tetragonal TlBiSe2 (P4/mmm) was studied in r²SCAN+rVV10, where its density equals 8.55 g/cm³, its energy above competing phases equals 165 meV/atom, its cohesive energy equals 2.92 eV/atom and its states at Fermi level equals 0.22 per eV per atom. tetragonal Zn2SiAs2Se (I-4m2) was studied in r2SCAN meta-GGA, where its bulk modulus equals 73 GPa.